Simulation summary

Q: What does r2SCAN give for Ta-site Cr at a (0001) planar stacking fault (SF) in tantalum disilicide (#180) (1/6[2-1-10] translation across the fault plane)?
A: The magnetic moment of Cr at the site nearest the fault plane is 1.20 μB and the μ(Cr) far from the fault is 1.51 μB.

Task: estimate the RPBE on r²SCAN geometries result for Cr_Al in scandium trialuminide (#221).
Answer: Cr magnetic moment 3.22 μB